First-principles data

When a (01-18)-oriented PbSnTe2 surface [R3m, no. 160] (terminated by Pb over Te, from the bulk band edges) is calculated with r2SCAN+rVV10, the E_vac − E_VBM is 4.04 eV.
We ran HSE on a (0001)-oriented DyZnPO surface [R-3m, no. 166] (terminated by Zn over P, from the bulk band edges) (remark: 4f levels left out) and found that its E_vac − E_VBM is 4.49 eV.